DFT results

At the r2SCAN+rVV10//rev-vdW-DF2 level, OH/Al₃Sc(111), Al/Sc-terminated surface (1.16 nm² cell) (remark: not checked against measurements; the surface itself rearranges) shows a mean formation energy per adsorbate (14.6 per nm², against H2O(g) and H2(g)) of -1.45 eV.

According to optB88-vdW//rev-vdW-DF2, an adlayer of IrCp on Ir(111) (1.61 nm² cell) (remark: not checked against measurements; at best metastable in rev-vdW-DF2; a forced packing, past saturation; lies above a mixture of thinner and denser layers in rev-vdW-DF2) has a mean formation energy per adsorbate (5.0 per nm², against Ir(s), CH4(g) and H2(g)) of 5.82 eV.

At the r2SCAN+rVV10//rev-vdW-DF2 level, OH adlayer on Si-terminated TiSi₂ (C54) (111) (1.36 nm² cell) (remark: not checked against measurements) shows a mean formation energy per adsorbate (0.7 per nm², against H2O(g) and H2(g)) of -0.91 eV.

According to rev-vdW-DF2, a layer of F(ads) on (Mo,N)-terminated β-Mo₂N(001) (1.08 nm² cell) (remark: not checked against measurements; the surface itself rearranges) has a mean formation energy per adsorbate (16.7 per nm², against F2(g)) of -3.30 eV.

According to rev-vdW-DF2, an adlayer of Cp on Al-terminated γ-TiAl(110) (1.83 nm² cell) (remark: not checked against measurements) has a mean formation energy per adsorbate (3.8 per nm², against CH4(g) and H2(g)) of 5.57 eV and a mean formation energy per adsorbate (4.4 per nm², against CH4(g) and H2(g)) of 5.60 eV.

According to rev-vdW-DF2, an adlayer of acac on Al-terminated RuAl(100) (1.07 nm² cell, acac: acetylacetonate) (remark: not checked against measurements) has a mean formation energy per adsorbate (0.9 per nm², against CH4(g), H2O(g) and H2(g)) of 2.84 eV, a mean formation energy per adsorbate (2.8 per nm², against CH4(g), H2O(g) and H2(g)) of 2.73 eV and a mean formation energy per adsorbate (3.7 per nm², against CH4(g), H2O(g) and H2(g)) of 3.22 eV.

According to RPBE//rev-vdW-DF2, layer of C adatoms on the Al-terminated (110) surface of Al₃Ta (1.4 nm² cell) (remark: not checked against measurements) has a mean formation energy per adsorbate (0.7 per nm², against CH4(g) and H2(g)) of 2.93 eV.

At the optB88-vdW//rev-vdW-DF2 level, an adlayer of CH3C on Al-terminated Al3Ti(110) (1.4 nm² cell) (remark: not checked against measurements; the surface itself rearranges; at best metastable in rev-vdW-DF2) shows a mean formation energy per adsorbate (8.6 per nm², against CH4(g) and H2(g)) of 2.34 eV.